Within r²SCAN, hexagonal Al₃Hf₄ (P6/mmm) (+3% biaxial strain in the (0001) plane) is found to have an out-of-plane strain normal to (0001) of -1.532 %.
rhombohedral C₂Nb₂SiTa₂ (R3m) (+2.4% biaxial strain in the (0001) plane) was studied in r²SCAN, where its out-of-plane strain normal to (0001) equals -2.987 %.
trigonal CuO₆SrTe (P3̄1c) (+2.4% biaxial strain in the (0001) plane) was studied in r²SCAN, where its out-of-plane strain normal to (0001) equals -2.268 %.
rhombohedral Pt₂Se₃ (R3̄m) (-3% biaxial strain in the (0001) plane) was studied in r²SCAN+D3(BJ), where its out-of-plane strain normal to (0001) equals 4.994 %.
trigonal Mn₂Rh₃Sb (P3̄m1) (+3% biaxial strain in the (0001) plane) was studied in GGA-PBEsol, where its out-of-plane strain normal to (0001) equals -1.924 %.
Within r²SCAN, InPbSb (P63mc) (+1.5% biaxial strain in the (0001) plane) is found to have an out-of-plane strain normal to (0001) of -1.271 %.
Within r²SCAN, rhombohedral AlIn₆P₅Sb₂ (R3m) (+1.2% biaxial strain in the (0001) plane) is found to have an out-of-plane strain normal to (0001) of -0.665 %.
Within r²SCAN, trigonal LaSi₂SrZn₂ (P3̄m1) (+0.75% biaxial strain in the (0001) plane) is found to have an out-of-plane strain normal to (0001) of -0.472 %.
HgZn3S4 (P3m1) (+2% biaxial strain in the (0001) plane) was studied in r²SCAN, where its out-of-plane strain normal to (0001) equals -1.328 %.
LaYO3 (P-6m2) (+1.6% biaxial strain in the (0001) plane) was studied in HSE, where its out-of-plane strain normal to (0001) equals -0.417 %.
trigonal Al₂Ga₆S₃Se₅ (P3m1) (+1.5% biaxial strain in the (0001) plane) was studied in HSE06+D3, where its out-of-plane strain normal to (0001) equals -0.263 %.
Within HSE, 36H-CSi (P3m1) (-1.5% biaxial strain in the (0001) plane) is found to have an out-of-plane strain normal to (0001) of 0.311 %.